| Compound | Symmetry | Method | Remark | Formation energy [eV/atom] |
|---|---|---|---|---|
| magnesium manganese titanium oxide (MgMnTi4O8) | F-43m, #216 | GGA-PBE | doubtful: it includes the strain energy of another functional's geometry | -2.65 |